Computed values

Q: What does vdW-DF2 give for V2AgPd5 (I4/mmm) (on the lattice of V2NiPd5)?
A: The average DOS within approximately ±0.2 eV of the Fermi level is 1.130 states/eV per atom, the electron spin polarization in an energy window around EF is 87.51 % and the largest local spin magnetic moment μ_spin is 1.728 Bohr magnetons.

Task: estimate the DFT-LDA result for Y2TeSeH2 (No. 187).
Answer: calculated minimum direct energy gap 1.373 eV

Q: What does GGA-PBEsol give for the Ru-Co-Ni compound RuCo3Ni2 (No. 156) (remark: without LO-TO splitting)?
A: The highest optical phonon frequency at Γ is 307 cm-1.

Task: estimate the r2SCAN meta-GGA result for TiZn3 (P63/mmc).
Answer: length of lattice vector a 5.565 Å, unit cell dimension c 4.299 Å, calculated density 7.028 g/cm³ and ⟨dNN⟩ 2.677 Å

Task: estimate the r2SCAN meta-GGA result for SrCaSb4 (P-1).
Answer: volume 31.1 Å3/atom

Task: estimate the PET-OMat-S (machine-learned potential) result for Y4Hf3ZrP4 (yttrium hafnium zirconium phosphide) (No. 12).
Answer: volume 20.7 Å3/atom

Q: What does PBE0-1/3+SOC give for YVS4 (yttrium vanadium sulfide) (No. 88)?
A: The calculated Eg is 2.63 eV.

Q: What does PET-OMat-S (machine-learned potential) give for ordered Ba0.5Ca1.5Zn (No. 99) (cell parameters taken from BaSr3Zn2)?
A: The lowest zone-center optical phonon frequency (negative if imaginary) is 31.60 cm-1.

Task: estimate the HSE06 hybrid DFT result for ThNF (No. 166) (biaxially strained by +2.25% in the (0001) plane).
Answer: lowest zone-center optical phonon frequency (negative if imaginary) 97.00 cm-1

Q: What does GGA-PBEsol give for Zn3In2Se6 (zinc indium selenide) (No. 146) (remark: doubtful)?
A: The average high-frequency dielectric constant is 8.023 and the zero-frequency electronic refractive index (directional average) is 2.832.

Task: estimate the GGA-PBEsol result for ordered AlP0.75As0.25 (No. 160) (at a pressure of 4 GPa).
Answer: lowest zone-center optical phonon frequency (negative if imaginary) 62.83 cm-1, directionally averaged lattice thermal conductivity κL at 300 K 40.05 W m-1 K-1, basal-plane (⊥ c) lattice thermal conductivity at T = 300 K 46.89 W m-1 K-1 and Tr(κL)/3 at 300 K with zero isotopic mass variance 40.05 W m-1 K-1

Q: What does r2SCAN+SOC give for GaGePb (No. 166)?
A: The volume is 27.9 Å3/atom.